First-principles data

Q: What does ωB97M-V//ωB97X-D3(BJ) give for gaseous Ru(CO)3(tBu-dad) (name: tricarbonyl(1,4-di-tert-butyl-1,4-diazabutadiene)ruthenium)?
A: The C 2p character of the orbital vacated on vertical ionization is 34 %, the Ru 4d character of the orbital vacated on vertical ionization is 28 %, the N 2p character of the orbital vacated on vertical ionization is 17 %, the C 2s character of the orbital vacated on vertical ionization is 8 %, the O 2p character of the orbital vacated on vertical ionization is 6 % and the portion of the vertically ionised orbital falling outside the shells occupied in the free atoms is 6 %.